According to r2SCAN+U+rVV10, KCaTiCl$_{6}$ (C2/c) has an average Bader charge of K of 0.87 e, an average Bader charge of Ca of 1.60 e, an average Bader charge of Ti of 1.94 e and an average Bader charge of Cl of -0.74 e.
According to r2SCAN, the 193Ir Mössbauer spectrum of Ba2IrPtGe (P4/nmm) has an Ir isomer shift relative to Ir metal of -0.53 mm/s.
According to r2SCAN, Rh$_{2}$ZrSi (Cmcm) has an average Bader charge of Rh of -1.04 e, an average Bader charge of Zr of 1.74 e and an average Bader charge of Si of 0.35 e.
According to r2SCAN, Pd$_{2}$AuZn$_{9}$ (P4/mmm) has a Pd 4d orbital occupancy per atom of 9.6, an occupied Pd 4d band center relative to the Fermi level of -3.64 eV, an Au 5d orbital occupancy per atom of 9.8, an occupied Au 5d band center relative to the Fermi level of -5.55 eV, a Zn 3d orbital occupancy per atom of 10 and an occupied Zn 3d band center relative to the Fermi level of -7.91 eV.
According to r2SCAN, YMnCoGe$_{2}$ (I-4m2) has a logarithmic volume derivative of the magnetic moment of 1.47 and a hydrostatic bulk modulus of 99.6 GPa.
At the r2SCAN level, Y$_{2}$ReO$_{5}$ (I4/m) shows an average Bader charge of Y of 2.29 e, an average Bader charge of Re of 1.95 e and an average Bader charge of O of -1.30 e.
According to r2SCAN, ZrRu$_{4}$Zn$_{2}$Ge (P4/mmm) has a volume-specific absorption cross-section σ$_{abs}$/V of a small sphere in H₂O (400–700 nm) of 12 μm²/μm³ and a volume-specific absorption cross-section σ$_{abs}$/V of a small sphere in H₂O (700–1350 nm) of 7.0 μm²/μm³.
At the r2SCAN level, Ca$_{2}$Au$_{6}$Zn$_{3}$ (R-3c) shows an imaginary part of the dielectric constant due to interband transitions at 0.5 eV of 93, an imaginary part of the dielectric constant due to interband transitions at 0.75 eV of 54, an imaginary part of the dielectric constant due to interband transitions at 1 eV of 33, an imaginary part of the dielectric constant due to interband transitions at 1.25 eV of 22, an imaginary part of the dielectric constant due to interband transitions at 1.5 eV of 17 and an imaginary part of the dielectric constant due to interband transitions at 2 eV of 16.
According to r2SCAN, RaLaEuZnO$_{5}$ (Fmmm) has an electron band mass of 16.00 m_e.
At the r2SCAN+rVV10 level, Pd$_{2}$PtBi$_{4}$ (C2/m) shows a theoretical band gap E$_{g}$ of 0.0 eV.
At the r2SCAN+rVV10 level, KCuAm$_{2}$Se$_{4}$ (Cmcm) shows an average Bader charge of K of 0.82 e, an average Bader charge of Cu of 0.38 e, an average Bader charge of Am of 1.58 e and an average Bader charge of Se of -1.09 e.
According to r2SCAN, TaIrZn (Cmcm) has a g(E$_{F}$) of 0.41 per eV per atom.